First-principles data

Within optB88-vdW//rev-vdW-DF2, an adlayer of dmap on Ni(111) (0.85 nm² cell, dmap: 1-dimethylamino-2-propoxide) (remark: not checked against measurements) is found to have an adlayer energy of formation normalised per adsorbate, 1.2 adsorbates per nm², reference gases CH4, H2O, NH3 and H2 of 2.91 eV, an adlayer energy of formation normalised per adsorbate, 2.4 adsorbates per nm², reference gases CH4, H2O, NH3 and H2 of 3.29 eV, an adlayer energy of formation normalised per adsorbate, 3.5 adsorbates per nm², reference gases CH4, H2O, NH3 and H2 of 3.63 eV and an adlayer energy of formation normalised per adsorbate, 4.7 adsorbates per nm², reference gases CH4, H2O, NH3 and H2 of 3.93 eV.
The reaction CH3* + H* → CH4(g) (recombinative desorption) at two bonded surface atoms (Ge-CH3 and Sn-H) on Ge(110) with H termination away from the reaction site (surface cell area 1.36 nm²) was studied in RPBE//r²SCAN+rVV10 (remark: not checked against measurements; the surface rearranged as it relaxed), where its reaction energy with products at infinite separation equals -0.24 eV, its E_rxn, adsorbed final state, no desorption equals -0.11 eV and its E_des of the gaseous product equals -0.14 eV.
An O atom (bonded to 1 In, 2 Ga and 1 Zn at 1.87 to 2.31 Å) in amorphous InGaZnO_x (In/Ga/Zn molar ratio 2/1/1) (defect-free quenched configuration #3) was studied in HSE06 on r²SCAN geometries (remark: such values missed their lab check; a learned potential made the glass; the sign means little, as η is near 1), where its nuclear quadrupole coupling constant C_Q of ¹⁷O equals 3.54 MHz.
Within r²SCAN, an O atom (bonded to 4 In; 3.38 Å from the defect) at an O vacancy holding one H (charge -1; as H on metal; the missing O was bonded to 1 Ga and 2 Zn; nearest metals In at 1.6 Å, In at 1.8 Å, Zn at 1.9 Å, Zn at 3.5 Å and In at 3.6 Å) in amorphous InGaZnO_x (In/Ga/Zn molar ratio 5/1/3) (remark: such values missed their lab check; a learned potential made the glass; it may ionize in a larger cell; metals trap two of the electrons, and in HSE06 such forms are almost never as stable as charge +1) is found to have a nuclear quadrupole coupling constant C_Q of ¹⁷O of 1.47 MHz and a quadrupolar asymmetry parameter η_Q of 0.45.
Within DD-RSH-CAM, a copper interstitial defect in ferroelectric LN (remark: a lower state may be missing; less sure for a partly filled d or f shell; a charge may not be stable; the carriers may be the host's own; the guest may have taken a host atom's site; this method missed its lab check) is found to have a (4+/3+) level relative to the valence band maximum of 1.58 eV and a (4+/3+) level's depth below the conduction band minimum of 4.71 eV.
The removal of one surface atom as SiCl4(g) on initially bare β-Si3N4(10-10), after adsorbing 6.8 HCl per nm² (1.32 nm² cell) was studied in rev-vdW-DF2//r²SCAN+rVV10 (remark: not checked against measurements; a rebuilt layer, which a real surface needn't reach; an upper bound), where its energy cost of removal at the easiest site found, with any ligands abstracted from the surface equals 3.07 eV.
A C atom (in C5H8O2; bonded to 3 H and C; one of 2 alike) of reacted acetylacetone (enol) (inserted into a surface Ge-Si bond) on Si0.5Ge0.5(100), with OH on each dimer's Si and H on its Ge, on alternate sides of the row (coverage 0.82 per nm²) was studied in r²SCAN on r²SCAN+rVV10 geometries (remark: one random arrangement of the alloy; other products may be lower), where its atoms-in-molecules (AIM) charge on C in the ground state equals 0.01 e, its final-state Bader charge of C, including the core-hole charge equals -1.09 e, its ΔN_Bader of the adsorbate (core-hole state minus ground state, overestimates charge transfer) equals 0.26 and its range of initial-state C 1s core-level shifts among like atoms (max − min) equals 0.23 eV.
Within harmonic transition-state theory on optB88-vdW//rev-vdW-DF2, the reaction CO* → C* + O* on Si-terminated CoSi2(111) precovered with 3.6 CO per nm² (1.12 nm² surface supercell) (remark: the same calculation in rev-vdW-DF2 missed its lab check on clean surfaces' barriers) is found to have a log10 k_f(200 °C) in s⁻¹ of -9.2, a log10 k_f(300 °C) in s⁻¹ of -5.5, a log10 k_f(400 °C) in s⁻¹ of -2.9, a 300 °C reverse rate constant per site at unit coverages, log10(k/s⁻¹) of 8.6 and a log10(reaction probability per collision from the gas) at 300 °C, site blocking by the layer ignored of -14.5.
Within HSE06 on r²SCAN geometries, an O vacancy (charge +1; the missing O was bonded to 1 Ga and 2 Zn; nearest metals Ga at 1.8 Å, Zn at 2.0 Å, Zn at 2.7 Å, Zn at 2.8 Å and Zn at 2.8 Å) in amorphous GaZnO_x (Ga/Zn = 1/5) (remark: not checked against measurements; a learned potential made the glass; this form is never the stable one in HSE06) is found to have a standard deviation of the complete electron paramagnetic resonance line shape from hyperfine coupling to indium, gallium and hydrogen nuclei of 76.1 mT, a root-mean-square width of the entire electron spin resonance spectrum arising from indium, gallium and hydrogen hyperfine interactions (neglecting the nucleus that broadens it most) of 1.0 mT and a spin participation ratio (as a fraction of a cell of about 150 atoms) of 0.037.
gaseous SiI3OH (10 Pa in 100 Pa of N2) was studied in unimolecular rate theory on ωB97M-V//PBE0-D3(BJ) (remark: this method missed its lab check on main-group rates), where its log10 of the total first-order rate constant for one-step unimolecular decomposition, in s⁻¹, at 100 °C equals -19.3, its log10 of the total first-order rate constant for one-step unimolecular decomposition, in s⁻¹, at 200 °C equals -12.4, its log10 of the total first-order rate constant for one-step unimolecular decomposition, in s⁻¹, at 300 °C equals -7.9, its log10 of the total first-order rate constant for one-step unimolecular decomposition, in s⁻¹, at 400 °C equals -4.8 and its onset temperature of one-step unimolecular decomposition, criterion k_tot = 0.01 s⁻¹ equals 525 °C.
Within LAK on r²SCAN geometries, a Zn atom (bonded to 4 O; 2.72 Å from the defect) at interstitial H (charge -1; as a hydroxyl; nearest metals Ga at 2.4 Å, In at 2.6 Å, Zn at 2.7 Å, In at 2.7 Å and In at 2.9 Å) in amorphous InGaZnO_x (In/Ga/Zn molar ratio 3/1/2) (remark: such values missed their lab check; a learned potential made the glass; metals trap two of the electrons, and in HSE06 such forms are almost never as stable as charge +1; includes a lasting rearrangement of the glass) is found to have a C_Q (e²qQ/h) of ⁶⁷Zn of 20.8 MHz.
Within LDA, polar orthorhombic (Pca21) HfO2 with Ce on 6.25% of the cation sites ((001) film at +2% biaxial strain, one quasi-random Hf30Ce2O64 cell, single domain, axis 1 the long one and 3 along the polarization as counted from fluorite) (remark: not checked against measurements) is found to have a piezoelectric stress coefficient e33 of -2.11 C/m², a piezoelectric stress coefficient e31 of -2.19 C/m², a piezoelectric stress coefficient e32 of -1.61 C/m², a piezoelectric stress coefficient e15 of -0.39 C/m² and a piezoelectric stress coefficient e24 of 0.55 C/m².
The reaction [C4H9S]* + Ru(EtCp)2 → EtCp* + [C4H9S]Ru(EtCp) (Ru(EtCp)2 = bis(ethylcyclopentadienyl)ruthenium) at a full inhibitor layer of butanethiol (bound by BuSH + OH* → C4H9S* + H2O; 5.2 per nm²), less one molecule per cell, on amorphous InGaZnO4 surface with an OH density of 6.9 nm⁻² (at a gas pressure of 10 Pa, in a 1.16 nm² simulation cell) was studied in transition-state theory on rev-vdW-DF2//r²SCAN+rVV10 (remark: not checked against measurements; a lower path may exist; from a constrained structure, not a true saddle; one patch of a glass that a learned potential made; the final products' energy is unknown; the slab has a lower form; with estimated vibrations), where its log10 of the net rate per site in s⁻¹ at 150 °C, ignoring competing reactions equals -47.9, its log10 of the net rate per site in s⁻¹ at 250 °C, ignoring competing reactions equals -39.1 and its log10 of the net rate per site in s⁻¹ at 350 °C, ignoring competing reactions equals -33.1.
Within PBE0-D3(BJ) on r²SCAN+rVV10 geometries, one HF molecule in organosilicate glass (SiCOH) with two methyl groups to three Si (modelled as Si27C18O45H54) (at one cell's lowest site, centred 1.47 Å from the nearest atom of the undisturbed glass, closest contact H to O 1.62 Å) (remark: not checked against measurements; the glass is a bond-switching model) is found to have an incorporation energy E_inc (free-gas reference, negative means bound) of -0.50 eV.
Within r²SCAN, an O atom (bonded to 4 Zn; 2.66 Å from the defect) at interstitial H (charge -1; as H on metal; nearest metals Zn at 1.7 Å, Zn at 1.7 Å, In at 2.6 Å, Zn at 2.8 Å and Zn at 3.0 Å) in amorphous InZnO_x (In/Zn = 1/3) (remark: not checked against measurements; a learned potential made the glass; usually not the lowest form at this charge; includes a lasting rearrangement of the glass; without the cell's charged background, about 0.2 eV higher per unit of positive charge; with the core hole its sign may differ) is found to have an initial-state contribution to the O 1s binding energy shift from the average over O atoms in the defect-free film of -0.38 eV and an O 1s binding energy shift in the initial-state approximation, relative to the same atom without the defect of -0.02 eV.
Within optB88-vdW//rev-vdW-DF2, the elementary step CH2C(O)CHC(C)O* + O* → CHC(O)CHC(C)O* + OH* on Mo(111) (remark: not checked against measurements) is found to have a reaction energy at infinite separation of the adsorbed species of 0.72 eV.
the gas-phase dissociative electron attachment e⁻ + InCpCl2 → InCl2 + Cp⁻ was studied in ωB97M-V//ωB97X-D3(BJ) (remark: not checked against measurements), where its E_th (thermochemical, 0 K) equals 0.41 eV.
Within HSE06 (relaxed in HSE06), F at an interstitial site in amorphous In-Zn oxide (In:Zn = 2:1 at. ratio) (fluoride site at q = -1, F–In bond lengths 2.08 and 2.10 Å, Fermi level at the CBM, referenced to ½F2) (remark: a learned potential made the glass; not checked against measurements; one site in one model) is found to have an energy required to form the defect in charge state -1 of -2.58 eV.
The band of the antisymmetric N-C stretch of CH3 bonded to N (mixed with the skeletal bend at Ge bonded to three Ge and N; rock of CH3 bonded to N; one mode per cell) at the reacting site after the step Ge-H* + SiMe3(NMe2) → Ge-NMe2* + SiHMe3 on H-terminated Ge(100)-(2×1) (one H per dimer atom) (1.3 nm² supercell) was studied in rev-vdW-DF2 (remark: the product may have lower forms), where its ν̃_harm equals 1156 cm-1.
NiNbTe5 (space group Cmcm) (r²SCAN geometry, a < b < c setting) was studied in r²SCAN with spin–orbit coupling + Boltzmann transport with a constant mean free path (remark: not checked against measurements; without dispersion, so weakly bound layers or chains may lie too far apart), where its [ρ(B) − ρ(0)]/ρ(0) (orbital, B ⊥ J, mean of three axes, Bλ = 100 T nm) equals 2.6 %, its [ρ(B) − ρ(0)]/ρ(0) (orbital, B ⊥ J, mean of three axes, Bλ = 1000 T nm) equals 88 %, its orbital Δρ_∥/ρ_0 averaged over three axes at Bℓ = 100 T·nm equals 0.77 % and its orbital Δρ_∥/ρ_0 averaged over three axes at Bℓ = 1000 T·nm equals 10 %.
Within r²SCAN, alpha-calcium metal (remark: not checked against measurements) is found to have a Drude plasma frequency squared, (ħω_p,D)² of 21.7 eV².
the clean monoclinic ZrO2(001) surface was studied in r²SCAN on r²SCAN+rVV10 geometries (remark: the surface is metastable, as it has a lower form), where its ion-clamped dielectric constant in the middle of a thin slab, in the out-of-plane direction equals 4.4.
Within r²SCAN, TlMgLi2 (space group Fm-3m) (structure optimized with r2SCAN) is found to have a ρ₀λ product (constant mean free path approximation) of 11.5 ×10⁻¹⁶ Ω m².
Within ωB97X-D3(BJ), gaseous CuCl(NH2) (name: amidochlorocopper) is found to have a Cu Hirshfeld charge of 0.45 e, a Cl Hirshfeld charge of -0.42 e, a Hirshfeld charge on the NH2 ligand of -0.04 e, a Hirshfeld spin density on Cu of 0.39, a Hirshfeld spin density on Cl of 0.06 and a Hirshfeld spin population on the NH2 ligand of 0.56.